Simulation summary

r²SCAN run on V47WN24 (space group Cm), dilute limit of W doping finished: dopant solution energy = 0.85 eV, dissolution energy per dopant atom at saturation = 0.85 eV, dopant relaxation volume = 3.2 Å^3, dopant–vacancy binding energy = 0.54 eV
r²SCAN run on Sc15CrC8 (space group P3m1), dilute limit of Cr doping finished: dopant solution energy = 0.92 eV, dissolution energy per dopant atom at saturation = 0.92 eV, dopant relaxation volume = -6.9 Å^3, dopant–vacancy binding energy = 0.10 eV
r²SCAN run on Sc8ZnIn23 (space group P4/mmm), dilute limit of Zn doping finished: dopant solution energy = -0.10 eV, dissolution energy per dopant atom at saturation = 0.06 eV, dopant relaxation volume = -10.9 Å^3, dopant–vacancy binding energy = -0.03 eV
r²SCAN run on Ti16GaSi31 (space group C2), dilute limit of Ga doping finished: dopant solution energy = 0.49 eV, dissolution energy per dopant atom at saturation = 0.49 eV, dopant relaxation volume = 3.5 Å^3, dopant–vacancy binding energy = 0.31 eV
r²SCAN run on Hf15RuSi16 (space group Cm), dilute Ru solute (remark: with the Ru on Si) finished: dopant solution energy = 0.27 eV, dissolution energy per dopant atom at saturation = 1.54 eV, dopant relaxation volume = 6.4 Å^3, dopant–vacancy binding energy = -0.34 eV
r²SCAN run on TiPd15B8 (space group Cm), dilute Ti solute finished: dopant solution energy = -0.15 eV, dissolution energy per dopant atom at saturation = 2.65 eV, dopant relaxation volume = 2.2 Å^3, dopant–vacancy binding energy = 0.55 eV
r²SCAN run on Zr48CrSi15 (space group P1), dilute limit of Cr doping (remark: with the Cr on Zr) finished: dopant solution energy = 0.93 eV, dissolution energy per dopant atom at saturation = 0.93 eV, dopant relaxation volume = -6.6 Å^3, dopant–vacancy binding energy = 0.35 eV
GGA-PBEsol run on Mo24Si7P (space group Im-3), dilute P solute finished: dopant solution energy = -1.02 eV, dissolution energy per dopant atom at saturation = 0.66 eV, dopant relaxation volume = -1.4 Å^3, dopant–vacancy binding energy = 0.32 eV
r²SCAN run on Rh16Pt7Ge (space group Cm), dilute limit of Ge doping finished: dopant solution energy = -0.84 eV, dissolution energy per dopant atom at saturation = 0.63 eV, dopant relaxation volume = -1.1 Å^3, dopant–vacancy binding energy = 0.15 eV
r²SCAN run on W24Mo7Ge (space group Fm-3m), dilute limit of Ge doping (remark: with the Ge on W) finished: dopant solution energy = 0.71 eV, dissolution energy per dopant atom at saturation = 1.29 eV, dopant relaxation volume = -1.5 Å^3, dopant–vacancy binding energy = 0.46 eV
r²SCAN run on FeAg24Sn7 (space group Imm2), dilute limit of Fe doping (remark: with the Fe on Ag) finished: dopant solution energy = 0.99 eV, dissolution energy per dopant atom at saturation = 0.99 eV, dopant relaxation volume = -4.3 Å^3, dopant–vacancy binding energy = 0.02 eV
r²SCAN run on AlHf15N8 (space group Imm2), dilute limit of Al doping finished: dopant solution energy = 2.23 eV, dissolution energy per dopant atom at saturation = 3.28 eV, dopant relaxation volume = -4.5 Å^3, dopant–vacancy binding energy = 1.06 eV